Compound & Symmetry & Case & Functional & Remark & Result \\
\hline
antipolar Pbca phase of HfO$_2$ with 6.25% Ce substitution on the cation sublattice & - & clamped to the polar phase's (111) plane at -3% biaxial strain, in its own lowest orientation, one quasi-random Hf30Ce2O64 cell & GGA-PBEsol & not checked against measurements & min(a$_{pc}$, b$_{pc}$, c$_{pc}$) 4.976 angstrom; middle pseudocubic lattice parameter 5.019 angstrom; largest pseudocubic lattice parameter 5.176 angstrom \\
bare Cu(111) & - & reaction [C2F3O2]* + Hf(NMe2)4 → NMe2* + [C2F3O2]Hf(NMe2)3* (Hf(NMe2)4 = tetrakis(dimethylamido)hafnium) at a full inhibitor layer of CF3COOH (bound by CF3COOH → C2O2F3* + ½ H2; 6.1 per nm²), 1.48 nm² cell, gas at 10 Pa & transition-state theory on r²SCAN+rVV10 & not checked against measurements; a lower path may exist; from a constrained structure, not a true saddle; the adsorbed precursor is ionized, so this holds only at about one per cell; the final products' energy is unknown; with estimated vibrations & log10 of the net rate per site in s⁻¹ at 150 °C, ignoring competing reactions -50.6; log10 of the net rate per site in s⁻¹ at 250 °C, ignoring competing reactions -42.0; log10 of the net rate per site in s⁻¹ at 350 °C, ignoring competing reactions -36.1 \\
CF$_3$/CoSi$_2$(111) adsorption system, bare substrate with Si-Co-Si trilayer termination & - & coverage 0.91 per nm², reacted: split into CF2 (on Co and Si) and F (on Si), 1 C-F bond opened & vdW-DF2 & not checked against measurements; other products may be lower & reactive adsorption energy relative to the gas-phase molecule (negative = exothermic) -3.05 eV \\
hafnium monosilicide & #62 & Hf-Si divacancy & GGA-PBEsol & the same calculation in r2SCAN missed its lab check on diffusion in compounds & migration barrier along b 1.66 eV; b-axis diffusion activation energy, E$_f$ + E$_m$, stoichiometric crystal at 300 °C 5.76 eV \\
an isolated pair of neutral C and Al atoms & - & lowest electronic state found, the interaction energy over the bare nuclei's repulsion & scalar-relativistic r²SCAN & not checked against measurements & Coulomb screening function at an internuclear distance of 0.7 Å 0.0507; Coulomb screening function at an internuclear distance of 0.8 Å 0.0375; Coulomb screening function at an internuclear distance of 0.9 Å 0.0280; Coulomb screening function at an internuclear distance of 1 Å 0.0206; Coulomb screening function at an internuclear distance of 1.1 Å 0.0144; Coulomb screening function at an internuclear distance of 1.2 Å 0.00942 \\
the reaction ScI* + H* → Sc* + HI* on Al/Sc-terminated Al3Sc(111) & - & - & harmonic transition-state theory on RPBE//rev-vdW-DF2 & no saddle, and the path may rise further & common logarithm of the rate constant of the forward reaction in s⁻¹ per site, at 200 °C and unit coverages -13.8; common logarithm of the rate constant of the forward reaction in s⁻¹ per site, at 300 °C and unit coverages -8.8; common logarithm of the rate constant of the forward reaction in s⁻¹ per site, at 400 °C and unit coverages -5.3 \\
hcp Ti (20$\bar{2}$3)[1$\bar{2}$10] symmetric tilt boundary & - & - & LDA + Landauer transport & the same calculation in r2SCAN missed its lab check; its magnetic state is unsure & Sharvin-corrected specific resistance 1.72 fΩ m²; ⟨R⟩, average electron reflection probability 53.3 %; conductance per area from the Landauer formula 0.3096 ×10¹⁵ S/m² \\
SiF2I adsorbed on Si-terminated MnP-type RhSi(011) (axes b < a < c) & - & - & rev-vdW-DF2 & some starts fell apart, so it may be short-lived & minimum bond length from adsorbed-species silicon to surface rhodium 2.31 angstrom; minimum bond length from adsorbed-species iodine to surface silicon 2.69 angstrom; longest F-Si bond length in the adsorbate 1.62 angstrom; Si-I bond length of the adsorbed species 2.71 angstrom \\